DFT-PBE predicts that RbAlHf2O6 in P4/mmm has a ΔH_f of -2.91 eV atom⁻¹.